(3 3 1)-oriented fluorite-type AuGa2 surface / r²SCAN / vacuum work function 4.44 eV